Compound; Symmetry; Case; Method; Result
CaCuO2; Cmmm; -; HSE06; volume 12 Å³/atom
Co5Al4; I4/mmm; -1.5% (001) biaxial strain; MACE-MPA-0 (machine-learned potential); volume 12 Å³/atom
Mg3ZnGa2P2N8; P1; -; r²SCAN; formation energy -0.9 eV/atom
C4N5Se3; P-1; cell parameters taken from C4N5S3; LDA; density of states within about 0.4 eV of the Fermi level 0.177 states/eV per atom
MgTi3Cu4; R-3m; -; SevenNet-0 (machine-learned potential); volume 15 Å³/atom
Sr3NiO4; R-3c; cell parameters taken from Ba3NiO4; r²SCAN; largest spin moment on one atom 1.423 μB
Sr2AlTaO6; P4/mmm; P4/mmm order with 67% unlike pairs; DD-RSH-CAM; median energy of the optical transitions 12.07 eV
BaPtZn3; Pm-3m; -; rev-vdW-DF2; density of states within about 0.2 eV of the Fermi level 0.506 states/eV per atom
LuSeH; P-6m2; -; SCAN; calculated band gap 1.8 eV
ordered Mg0.5Cd0.5S; Amm2; -; r²SCAN; mean electron effective mass 0.25 m_e
Fe3CoN4; P-43m; +1.5% biaxial strain in the (001) plane; r²SCAN; "density of states within about 0.2 eV of the Fermi level 0.447 states/eV per atom; energy relative to the unstrained cell 3.972 meV/atom; mean in-plane stress, positive in tension 4.578 GPa"
LuGaB2O6; R-3; -; HSE06; calculated band gap 6.9 eV